Computed values

According to HISS+SOC, a (11-20)-oriented surface of ordered Mg0.4Zn0.6Se0.4Te0.6 (R3m) (6.4 Å thick film) has a CBM depth below vacuum of 3.16 eV.